At the Boltzmann equation in PET-MAD, on a structure that the potential relaxed and DFT didn't level, Ga3ScY2O9 in P6_3cm, hexagonal (temperature: 300) shows a mean lattice thermal conductivity at 300 K by the Boltzmann equation in a learned potential of 10.56 W/(m K), a lattice thermal conductivity in its best direction at 300 K by the Boltzmann equation in a learned potential of 13.85 W/(m K), a lattice thermal conductivity in its worst direction at 300 K by the Boltzmann equation in a learned potential of 8.91 W/(m K), a ratio of the best direction's lattice thermal conductivity to the worst's at 300 K by the Boltzmann equation in a learned potential of 1.55, a mean lattice thermal conductivity with one isotope of each element at 300 K by the Boltzmann equation in a learned potential of 10.82 W/(m K) and a mean width of the phonons, as a share of their frequency, at 300 K by the Boltzmann equation in a learned potential of 2.21 %.
At the r2SCAN, averaged at 300 K, over all directions level, GaInZn4MgO8 in R3m, rhombohedral shows a mean hole mass of 2.01 mₑ.